When the BeCaPb2Ti(100) surface in P4/nmm (film 4.5 angstroms in thickness) is calculated with PBE, the computed band gap E$_{g}$ is 0.00 eV.
When rock-salt zirconium mononitride(001) surface (film thickness 11.4 Å) is calculated with WC, the work function is 2.24 eV. In experiments on ZrN (Fm-3m), the work function is 3.9 eV.